crystal & space group & theory & ΔHf [eV/atom] \\
\hline
La3Zr5Ta2 & P2_1/m, monoclinic & DFT (r2SCAN) & 0.0 \\